Computed values

r2SCAN+D4 predicts that Ag3SO4F (space group P-43m, cubic) has a computed widest gap near the Fermi level of 1.215 eV and a computed gap between filled and empty levels of 1.215 eV.
DFT-HSE06 predicts that a neutral Sb vacancy defect (Vac_Sb) (next to 3 Al and 1 Ga) in Ga4Al3Sb7 (space group R3, rhombohedral) (28-atom supercell, referenced to the pure elements) (remark: doubtful: it includes the strain energy of another functional's geometry) has a defect formation energy of 3.9 eV.
BLYP gives Al on the C site (Al_C) in K2MgC2O6 (space group R-3m, rhombohedral) (1-in-8 replacement) (remark: doubtful: it includes the strain energy of another functional's geometry) a substitution energy of -0.7 eV.
DFT-r2SCAN predicts that CaBe2Ge2-type ThCo2P2(100) surface (film thickness 4.0 Å) has a net moment of 0.0 μB per atom.